Simulation summary

PBEsol+D3 predicts that a 2D sheet of BiSbSe₃ (two layers, turned 180°, Se over Se) has an interlayer binding energy of the bilayer of 0.240 J m-2.